Calculated properties

crystal & space group & case & functional & average volume per atom [Å³ per atom] \\
\hline
In5P2AsN2 & Cm & - & DFT (r2SCAN) & 21.6 \\
tetragonal BaSrZr2O6 & P4/mmm & at 8 GPa & rigid-ion Morse (force field) & 14.0 \\
hexagonal NbReS2Se2 & P-6m2 & - & rev-vdW-DF2 & 19.2 \\
monoclinic Bi4SeTe5 & Cm & at 4 GPa & r2SCAN+D3(BJ) & 30.0 \\